Calculated properties

1. cesium sodium arsenide (Cs₃Na₃As₂) (R3̄m, No. 166), Mg_Na center, 1 out of 12: GGA-PBEsol calculated gap between filled and empty levels 0.000 eV